[r2SCAN meta-GGA] LaP4Ru4 (space group P4/mmm): resistivity times mean free path along worst axis = 27.6 ×10⁻¹⁶ Ω m²
[r2SCAN meta-GGA] Ta2CrRh (space group P4/mmm): resistivity times mean free path along worst axis = 12.9 ×10⁻¹⁶ Ω m²
[r2SCAN meta-GGA] La2ScHfAs4 (space group P2/m): resistivity times mean free path along worst axis = 27.8 ×10⁻¹⁶ Ω m²
[r2SCAN meta-GGA] Ag2Au3Sn (space group Cmmm): resistivity times mean free path along worst axis = 13.5 ×10⁻¹⁶ Ω m²
[r2SCAN meta-GGA] GePPd4 (space group Pnma): resistivity times mean free path along worst axis = 26.9 ×10⁻¹⁶ Ω m²
[r2SCAN meta-GGA] SrAgSi (space group I-4m2): resistivity times mean free path along worst axis = 25.3 ×10⁻¹⁶ Ω m²
[r2SCAN meta-GGA] Pt6Y5Zr (space group Immm): resistivity times mean free path along worst axis = 15.0 ×10⁻¹⁶ Ω m²
[r2SCAN+rVV10] Bi11Sr4 (space group P-1): resistivity times mean free path along worst axis = 52.8 ×10⁻¹⁶ Ω m²
[r2SCAN meta-GGA] Sc2Cu2Ag (space group P4/mbm): resistivity times mean free path along worst axis = 16.4 ×10⁻¹⁶ Ω m²
[r2SCAN meta-GGA] Zr6GaP2 (space group P-62m): resistivity times mean free path along worst axis = 67.8 ×10⁻¹⁶ Ω m²
[r2SCAN meta-GGA] AgAl3Sc4 (space group Pmmm): resistivity times mean free path along worst axis = 22.7 ×10⁻¹⁶ Ω m²
[r2SCAN meta-GGA] Rh3Zn2Ge (space group P-3m1): resistivity times mean free path along worst axis = 31.0 ×10⁻¹⁶ Ω m²